{"compound": "iridium silicide IrSi", "space_group": "Pnma, #62", "system": "vacancy-mediated migration of Rh, on Ir's site, paired with a vacancy of Ir, axes b < a < c", "method": "DFT (r2SCAN)", "remark": "not checked against measurements; an upper bound; activation energies built on it missed their lab check", "migration barrier Em (∥ [010]) [eV]": 2.89, "upper bound on the 3D migration barrier [eV]": 3.05, "energy of the highest solute–vacancy exchange transition state above the lowest-energy solute–vacancy pair [eV]": 2.61}
{"compound": "titanium aluminum nitride TiAlN₂", "space_group": "I4₁/amd, #141", "system": "Ir–vacancy pair moving on the N sublattice, an ordered alloy", "method": "optB86b-vdW on r2SCAN geometries", "remark": "not checked against measurements; activation energies built on it missed their lab check", "migration barrier in all three dimensions [eV]": 3.60, "energy of the highest solute–vacancy exchange transition state above the lowest-energy solute–vacancy pair [eV]": 1.16}
{"compound": "molybdenum carbide MoC", "space_group": "P6̄m2, #187", "system": "vacancy-mediated migration of Si, on Mo's site, paired with a vacancy of Mo", "method": "optB86b-vdW on r2SCAN geometries", "remark": "not checked against measurements; activation energies built on it missed their lab check", "Em in the (001) plane [eV]": 3.00, "upper bound on the 3D migration barrier [eV]": 3.49, "energy of the highest solute–vacancy exchange transition state above the lowest-energy solute–vacancy pair [eV]": 0.62}
{"compound": "Ni2Al3", "space_group": "P-3m1", "system": "Rh migration by the vacancy mechanism, on Al's site, paired with a vacancy of Al", "method": "PBEsol on r2SCAN geometries", "remark": "not checked against measurements; activation energies built on it missed their lab check", "Em in the (001) plane [eV]": 1.47, "upper bound on the 3D migration barrier [eV]": 1.75, "energy of the highest solute–vacancy exchange transition state above the lowest-energy solute–vacancy pair [eV]": 1.52}
{"compound": "diffusion of the interstitial H along the (103)[010] symmetric tilt grain boundary in C11b WSi2", "method": "DFT-PBEsol", "remark": "not checked against measurements", "[010] migration barrier [eV]": 0.25, "[3̄01] migration barrier [eV]": 0.79, "excess migration barrier over bulk for the easiest direction [eV]": -0.12, "migration barrier in the easiest direction minus the bulk's, plus the segregation energy [eV]": -0.27}
{"compound": "nickel silicide Ni₂Si", "space_group": "Pnma, #62", "system": "vacancy-mediated migration of Na, on Ni's site, paired with a vacancy of Ni, axes b < a < c", "method": "RPBE on r2SCAN geometries", "remark": "not checked against measurements; activation energies built on it missed their lab check", "migration barrier Em (∥ [100]) [eV]": 1.33, "upper-bound migration barrier for diffusion in the (001) plane [eV]": 1.53, "upper bound on the 3D migration barrier [eV]": 1.66, "energy of the highest solute–vacancy exchange transition state above the lowest-energy solute–vacancy pair [eV]": 1.10}
{"compound": "intermetallic RuTi", "space_group": "Pm3̄m, #221", "system": "vacancy-mediated migration of Zn, on Ti's site, paired with a vacancy of Ti", "method": "PBEsol on r2SCAN geometries", "remark": "not checked against measurements; an upper bound; activation energies built on it missed their lab check", "migration barrier in all three dimensions [eV]": 2.69, "energy of the highest solute–vacancy exchange transition state above the lowest-energy solute–vacancy pair [eV]": 2.07}
{"compound": "rock-salt MgO", "system": "Co interstitial migration, path: the lowest for long-range travel, charge +1", "method": "DFT-PBEsol", "remark": "not checked against measurements", "migration barrier [eV]": 0.32}
{"compound": "nickel silicide NiSi₂", "space_group": "Fm3̄m, #225", "system": "Be interstitial migration", "method": "optB86b-vdW on r2SCAN geometries", "remark": "not checked against measurements", "migration barrier in all three dimensions [eV]": 0.77, "solution energy at the highest saddle point, relative to bulk Be [eV]": 3.17}
{"compound": "diffusion of the pair of substitutional F and a vacancy on N sites along the Σ3 (111)[1-10] symmetric tilt grain boundary in rock-salt TiN", "method": "RPBE", "remark": "not checked against measurements", "[11̄0] migration barrier [eV]": 2.64, "[112̄] migration barrier [eV]": 2.64, "excess migration barrier over bulk for the easiest direction [eV]": 0.02, "migration barrier in the easiest direction minus the bulk's, plus the segregation energy [eV]": -0.26}
{"compound": "titanium aluminum carbide Ti₂AlC", "space_group": "P6₃/mmc, #194", "system": "vacancy-mediated migration of Pt, on Al's site, paired with a vacancy of Al", "method": "DFT (r2SCAN)", "remark": "not checked against measurements; activation energies built on it missed their lab check", "Em in the (001) plane [eV]": 0.91, "energy of the highest solute–vacancy exchange transition state above the lowest-energy solute–vacancy pair [eV]": 0.28}
{"compound": "molybdenum nitride MoN", "space_group": "Pnma, #62", "system": "vacancy-mediated migration of Cd, on Mo's site, paired with a vacancy of Mo, axes b < c < a", "method": "RPBE on r2SCAN geometries", "remark": "not checked against measurements; the perfect host can distort, which makes this less sure; a structure wasn't relaxed in its final electronic state; activation energies built on it missed their lab check", "migration barrier Em (∥ [010]) [eV]": 3.09, "upper-bound migration barrier for diffusion in the (100) plane [eV]": 3.19, "upper bound on the 3D migration barrier [eV]": 3.52, "energy of the highest solute–vacancy exchange transition state above the lowest-energy solute–vacancy pair [eV]": 0.30}
{"compound": "isolated Ti adatom on C54-structured TiSi₂(011) with Si termination", "system": "top atoms shifted to the lowest form found in the cut's own cell, with a the shortest axis and c the longest", "method": "DFT-PBEsol", "remark": "the same calculation in r2SCAN missed its lab check on pure metals' adatoms; its lowest form is Si vacancy plus Si adatom plus Ti adatom; a lower path may exist; a lower form of the defect may exist; this form of the face wouldn't be stable in equilibrium", "energy barrier to migration parallel to [1̄00] [eV]": 1.48, "sum of formation and migration energies for diffusion along [1̄00], stoichiometric composition at 300 °C [eV]": 1.77, "saddle-point energy for hopping along [1̄00], referenced to the unreconstructed defect [eV]": 1.32, "migration energy Em for motion across [1̄00] [eV]": 1.51, "Arrhenius activation energy for diffusion (formation + migration) at right angles to [1̄00], stoichiometric material at 300 °C [eV]": 1.80, "Em across [1̄00] (from the lowest metastable state on the path) [eV]": 1.35}
{"compound": "intermetallic ScAl", "space_group": "Pm3̄m, #221", "system": "vacancy-mediated migration of Ge, on Al's site, paired with a vacancy of Al", "method": "RPBE on r2SCAN geometries", "remark": "not checked against measurements; the whole cell distorts, so it may depend on the cell's size; an upper bound; activation energies built on it missed their lab check", "migration barrier in all three dimensions [eV]": 2.45, "energy of the highest solute–vacancy exchange transition state above the lowest-energy solute–vacancy pair [eV]": 1.86}
{"compound": "Nb", "space_group": "Im-3m", "system": "Pd migration by the interstitial mechanism", "method": "DFT (r2SCAN)", "remark": "not checked against measurements; activation energies built on it missed their lab check", "migration barrier in all three dimensions [eV]": 0.21}
{"compound": "titanium carbide TiC", "space_group": "Fm3̄m, #225", "system": "vacancy-mediated migration of Ga, on C's site, paired with a vacancy of C", "method": "DFT (r2SCAN)", "remark": "not checked against measurements; activation energies built on it missed their lab check", "migration barrier in all three dimensions [eV]": 2.68, "energy of the highest solute–vacancy exchange transition state above the lowest-energy solute–vacancy pair [eV]": 1.50}
{"compound": "diffusion of the pair of substitutional Si and a vacancy on Al sites along the coincidence interface of Al3Sc(111) with Ti-terminated TiN(111)", "system": "matched at 1:4 surface cells, rotated by 0°, TiN strained by -3.4% and -3.4%", "method": "DFT-PBEsol", "remark": "the same calculation in r2SCAN missed its lab check; an idealized interface", "[101̄] migration barrier [eV]": 1.46, "[1̄21̄] migration barrier [eV]": 1.46, "excess migration barrier over bulk for the easiest direction [eV]": 0.40, "migration barrier in the easiest direction minus the bulk's, plus the segregation energy [eV]": 0.16}
{"compound": "diffusion of the interstitial Cu along the (0001) twin boundary in WC-type TaN", "method": "RPBE", "remark": "not checked against measurements", "[112̄0] migration barrier [eV]": 3.70, "[1̄100] migration barrier [eV]": 3.70}
{"compound": "MoP", "space_group": "P-6m2", "system": "Mn migration by the vacancy mechanism, on Mo's site, paired with a vacancy of Mo", "method": "PBEsol on r2SCAN geometries", "remark": "not checked against measurements; activation energies built on it missed their lab check", "Em in the (001) plane [eV]": 3.87, "upper bound on the 3D migration barrier [eV]": 5.45, "energy of the highest solute–vacancy exchange transition state above the lowest-energy solute–vacancy pair [eV]": 2.00}
{"compound": "diffusion of the interstitial O along the coincidence interface of RuAl(110) with Ti-terminated TiN(111)", "system": "matched at 13:21 surface cells, rotated by 11.3°, TiN strained by 1.7% and -1.2%", "method": "RPBE", "remark": "the same calculation in r2SCAN missed its lab check; an idealized interface", "[001] migration barrier [eV]": 1.48, "[11̄0] migration barrier [eV]": 1.62, "excess migration barrier over bulk for the easiest direction [eV]": 0.23, "migration barrier in the easiest direction minus the bulk's, plus the segregation energy [eV]": -2.05}
{"compound": "diffusion of the pair of substitutional Si and a vacancy on Al sites in bulk CsCl-type IrAl", "method": "DFT-PBEsol", "remark": "not checked against measurements", "migration energy [eV]": 2.56}
{"compound": "zirconium boride ZrB₂", "space_group": "P6/mmm, #191", "system": "vacancy-mediated migration of Pt, on Zr's site, paired with a vacancy of Zr", "method": "DFT (r2SCAN)", "remark": "not checked against measurements; an upper bound; activation energies built on it missed their lab check", "Em in the (001) plane [eV]": 4.44, "energy of the highest solute–vacancy exchange transition state above the lowest-energy solute–vacancy pair [eV]": 1.09}
{"compound": "HfN", "space_group": "Fm-3m", "system": "Sn migration by the vacancy mechanism, on N's site, paired with a vacancy of N", "method": "DFT (r2SCAN)", "remark": "not checked against measurements; activation energies built on it missed their lab check", "migration barrier in all three dimensions [eV]": 3.09, "energy of the highest solute–vacancy exchange transition state above the lowest-energy solute–vacancy pair [eV]": 2.69}
{"compound": "diffusion of the pair of substitutional Ta and a vacancy on Si sites in bulk tetragonal MoSi2", "method": "DFT-PBEsol", "remark": "the same calculation in r2SCAN missed its lab check", "migration energy [eV]": 1.24}
{"compound": "diffusion of the pair of substitutional Ni and a vacancy on Cu sites along the (112)[1-10] symmetric tilt grain boundary in θ-CuAl2", "method": "RPBE", "remark": "not checked against measurements; a path might leave an antisite behind; a lower path may exist", "[11̄0] migration barrier [eV]": 2.15, "[111̄] migration barrier [eV]": 2.15, "excess migration barrier over bulk for the easiest direction [eV]": 0.88, "migration barrier in the easiest direction minus the bulk's, plus the segregation energy [eV]": -0.02}
{"compound": "Os", "space_group": "P6₃/mmc, #194", "system": "vacancy-mediated migration of Pd, on Os's site, paired with a vacancy of Os", "method": "RPBE on r2SCAN geometries", "remark": "not checked against measurements", "Em in the (001) plane [eV]": 2.97, "upper bound on the 3D migration barrier [eV]": 3.14, "energy of the highest solute–vacancy exchange transition state above the lowest-energy solute–vacancy pair [eV]": 2.01, "Eb(solute–vacancy), with Eb > 0 for attraction [eV]": 0.37}
{"compound": "Ti2AlN", "space_group": "P63/mmc", "system": "Cr migration by the interstitial mechanism", "method": "RPBE on r2SCAN geometries", "remark": "not checked against measurements", "Em in the (001) plane [eV]": 0.27, "upper bound on the 3D migration barrier [eV]": 4.87, "solution energy at the highest saddle point, relative to bulk Cr [eV]": 3.36}
{"compound": "intermetallic PtAl₂", "space_group": "Fm3̄m, #225", "system": "vacancy-mediated migration of Zn, on Al's site, paired with a vacancy of Al", "method": "PBEsol on r2SCAN geometries", "remark": "not checked against measurements; activation energies built on it missed their lab check", "migration barrier in all three dimensions [eV]": 0.91, "energy of the highest solute–vacancy exchange transition state above the lowest-energy solute–vacancy pair [eV]": 0.65}
{"compound": "vanadium nitride VN", "space_group": "P6̄m2, #187", "system": "Re interstitial migration", "method": "PBEsol on r2SCAN geometries", "remark": "not checked against measurements; a lower path may be missing", "migration barrier in all three dimensions [eV]": 2.68, "solution energy at the highest saddle point, relative to bulk Re [eV]": 14.29}
{"compound": "tantalum nitride Ta₅N₆", "space_group": "P6₃/mcm, #193", "system": "Sc interstitial migration", "method": "DFT (r2SCAN)", "remark": "not checked against measurements; the ideal crystal is unstable in this method; a lower path may be missing; may be a little too low, as the path may rely on the cell's periodic images", "Em in the (001) plane [eV]": 4.50, "upper bound on the 3D migration barrier [eV]": 6.91, "solution energy at the highest saddle point, relative to bulk Sc [eV]": 3.12}
{"compound": "diffusion of the interstitial O along the coincidence interface of NiAl(110) with O-terminated α-quartz SiO2(0001)", "system": "matched at 15:8 surface cells, rotated by 30°, SiO2 strained by 2.9% and 0.8%", "method": "DFT (r2SCAN)", "remark": "this method missed its lab check; an idealized interface; some host atoms leave their sites in the lowest form", "[001] migration barrier [eV]": 2.03, "[11̄0] migration barrier [eV]": 2.03, "excess migration barrier over bulk for the easiest direction [eV]": 1.97, "migration barrier in the easiest direction minus the bulk's, plus the segregation energy [eV]": -1.41}
{"compound": "intermetallic NbAl₃", "space_group": "I4/mmm, #139", "system": "vacancy-mediated migration of Ni, on Al's site, paired with a vacancy of Al", "method": "RPBE on r2SCAN geometries", "remark": "not checked against measurements; activation energies built on it missed their lab check", "Em in the (001) plane [eV]": 1.68, "upper bound on the 3D migration barrier [eV]": 1.73, "energy of the highest solute–vacancy exchange transition state above the lowest-energy solute–vacancy pair [eV]": 1.68}